formula; symmetry; case; theory; remark; result; measured
RbO₃Cl; R3m; +1.6% uniaxial strain along [1-100]; DFT-PBE; doubtful; lattice constant c 9.049 Å; unstrained RbO3Cl (KBrO3 type, R3m): a = 6.092, c = 8.173 Å
ordered Sn₀.₄Ge₀.₆Se₀.₆Te₀.₄; R3m; +2.4% uniaxial strain along [010]; DFT-PBEsol; -; "lattice constant c 51.14 Å; density 6.142 g/cm³; mean distance to the nearest neighbour 2.799 Å; shortest distance from Sn to its first shell of neighbours 2.832 Å; longest distance from Sn to its first shell of neighbours 3.125 Å; mean transverse strain -0.749 %"; -
HgZn₂PSb; P4mm; -; PBE+D3(BJ); doubtful; "lattice constant c 7.889 Å; mean distance from the Sb site to its 5 nearest neighbours 2.811 Å"; -
Hf7ZrN8; P-6m2; -2% biaxial strain in the (10-10) plane; DFT-PBEsol; -; "lattice constant c 21.12 Å; density 13.63 g/cm³; mean distance to the nearest neighbour 2.215 Å; shortest distance from N to its first shell of neighbours 2.209 Å; longest distance from N to its first shell of neighbours 2.268 Å; strain normal to the (10-10) plane 1.098 %"; -